{"compound": "Pd2NiCo3Fe3", "space_group": "P31m", "system": "(10-10) face, thickness t = 11.5 Å", "method": "EAM (force field)", "specific surface energy [J m-2]": 1.90}
{"compound": "AlScLa2O6", "space_group": "R-3", "system": "(11-20) face, thickness t = 11.1 Å", "method": "DFT-PBE", "remark": "doubtful: it includes the strain energy of another functional's geometry", "specific surface energy [J m-2]": 0.99}
{"compound": "orthorhombic CoTe2", "space_group": "Pnnm", "system": "(010) face, thickness t = 15.7 Å", "method": "DFT-PBE", "specific surface energy [J m-2]": 0.32}
{"compound": "ordered PbS0.5Se0.5", "space_group": "P4/mmm", "system": "(110) face, thickness t = 6.1 Å", "method": "MACE-MPA-0 (machine-learned potential)", "specific surface energy [J m-2]": 0.10}
{"compound": "Mo4GaS8", "space_group": "F-43m", "system": "(001) surface, 9.7 Å film", "method": "DFT-PBEsol", "specific surface energy [J m-2]": 0.53}
{"compound": "SiO2", "space_group": "Pna21", "system": "(010) face, thickness t = 14.2 Å", "method": "DFT (LDA)", "remark": "doubtful: it includes the strain energy of another functional's geometry", "specific surface energy [J m-2]": 2.08, "experiment": "SiO2 (phase not stated): mean surface energy = 0.2577 J/m² (powder, filler surface in air, sum of dispersion and polar components, gravimetric wetting measurement)"}
{"compound": "BeLiAs", "space_group": "P4/nmm", "system": "(001) face, thickness t = 6.1 Å", "method": "DFT (LDA)", "specific surface energy [J m-2]": 0.41}
{"compound": "brookite TiO2", "space_group": "Pbca", "system": "(010) face, thickness t = 13.8 Å", "method": "PBEsol+U", "remark": "doubtful: it includes the strain energy of another functional's geometry", "specific surface energy [J m-2]": 1.31, "experiment": "TiO2 (brookite, Pbca): mean surface energy = 1 J/m² (calorimetry)"}
{"compound": "CuAl", "space_group": "C2/m", "system": "(100) face, thickness t = 3.8 Å", "method": "DFT (LDA)", "remark": "doubtful: it includes the strain energy of another functional's geometry", "specific surface energy [J m-2]": 1.50}
{"compound": "rock-salt BaO", "space_group": "Fm-3m", "system": "(001) surface, 11.2 Å film", "method": "DFT (LDA)", "remark": "doubtful: it includes the strain energy of another functional's geometry", "specific surface energy [J m-2]": 0.45}
{"compound": "ordered Hg0.5Zn0.5S", "space_group": "P63mc", "system": "(10-10) face, thickness t = 3.4 Å", "method": "r2SCAN+SOC", "remark": "doubtful: it includes the strain energy of another functional's geometry", "specific surface energy [J m-2]": 0.25}
{"compound": "half-Heusler NiTiSi", "system": "(110) face, thickness t = 3.9 Å", "method": "DFT-PBE", "remark": "doubtful: it includes the strain energy of another functional's geometry", "specific surface energy [J m-2]": 2.22}
{"compound": "cubic SbNa3", "system": "(110) face, thickness t = 8.0 Å", "method": "DFT-r2SCAN", "specific surface energy [J m-2]": 0.47}
{"compound": "SiC2", "space_group": "P-3m1", "system": "(11-20) face, thickness t = 8.7 Å", "method": "DFT-PBEsol", "specific surface energy [J m-2]": 1.84}
{"compound": "GaAlO3", "space_group": "R-3", "system": "(0001) face, thickness t = 13.3 Å", "method": "SevenNet-0 (machine-learned potential)", "specific surface energy [J m-2]": 0.90}
{"compound": "AlGa2As2Sb", "space_group": "Imm2", "system": "(010) face, thickness t = 8.3 Å", "method": "DFT-PBEsol", "specific surface energy [J m-2]": 0.63}
{"compound": "ilmenite-type MgGeO3", "system": "(0001) face, thickness t = 18.6 Å", "method": "PET-MAD-S 1.6 (machine-learned potential)", "specific surface energy [J m-2]": 1.13}
{"compound": "TlKBr2", "space_group": "P-3m1", "system": "(11-20) face, thickness t = 4.5 Å", "method": "DFT-PBE", "remark": "doubtful: it includes the strain energy of another functional's geometry", "specific surface energy [J m-2]": 0.19}
{"compound": "GaPd2Sb", "space_group": "Pmn21", "system": "(100) face, thickness t = 3.7 Å", "method": "DFT-r2SCAN", "remark": "doubtful: it includes the strain energy of another functional's geometry", "specific surface energy [J m-2]": 0.94}
{"compound": "ordered Hf0.5Ti0.5N", "space_group": "Pmmn", "system": "(010) face, thickness t = 4.4 Å", "method": "MACE-MPA-0 (machine-learned potential)", "specific surface energy [J m-2]": 1.37}
{"compound": "NiCo2Si6", "space_group": "Immm", "system": "(001) face, thickness t = 11.2 Å", "method": "MACE-MPA-0 (machine-learned potential)", "specific surface energy [J m-2]": 1.52}
{"compound": "CrCoSi2", "space_group": "P21", "system": "(001) face, thickness t = 13.7 Å", "method": "DFT-PBE", "specific surface energy [J m-2]": 2.10}
{"compound": "ZrVP", "space_group": "Pnma", "system": "(100) surface, 13.1 Å film", "method": "DFT-PBEsol", "specific surface energy [J m-2]": 2.60}
{"compound": "Ni4MgS6", "space_group": "R-3", "system": "(0001) face, thickness t = 5.3 Å", "method": "MACE-MPA-0 (machine-learned potential)", "specific surface energy [J m-2]": 0.98}